Calculations on 4-layer WSe2 with AbA BcB CbC BaB stacking (atomic planes listed from the bottom, A/B/C for anions and a/b/c for cations) with rev-vdW-DF2 (remark: not checked against measurements) yield a mean electrostatic potential at layer 2's atoms minus layer 1's (from the bottom) of -42.0 mV, a mean electrostatic potential at layer 3's atoms minus layer 2's (from the bottom) of -1.6 mV and a mean electrostatic potential at layer 4's atoms minus layer 3's (from the bottom) of -61.2 mV. With optB86b-vdW, we obtain for a 3-layer stack of BN in Ab Bc Ab stacking (sites lettered from the bottom, anions in capitals) (remark: not checked against measurements) a mean electrostatic potential at layer 2's atoms minus layer 1's (from the bottom) of 155.5 mV and a mean electrostatic potential at layer 3's atoms minus layer 2's (from the bottom) of -155.5 mV. With rev-vdW-DF2 with spin-orbit coupling, we obtain for multilayer MoS2 (N = 4, layer sequence AbA CaC AcA CaC) (atomic planes listed from the bottom, A/B/C for anions and a/b/c for cations) (remark: not checked against measurements) a mean electrostatic potential at layer 2's atoms minus layer 1's (from the bottom) of 69.8 mV, a mean electrostatic potential at layer 3's atoms minus layer 2's (from the bottom) of -0.3 mV and a mean electrostatic potential at layer 4's atoms minus layer 3's (from the bottom) of -8.7 mV. Calculations on a 4-layer stack of InSe in AbbA BccB CbbC AccA stacking (atomic planes listed from the bottom, A/B/C for anions and a/b/c for cations) with rev-vdW-DF2 (remark: not checked against measurements) yield a mean electrostatic potential at layer 2's atoms minus layer 1's (from the bottom) of 8.4 mV, a mean electrostatic potential at layer 3's atoms minus layer 2's (from the bottom) of 0.0 mV and a mean electrostatic potential at layer 4's atoms minus layer 3's (from the bottom) of -8.4 mV.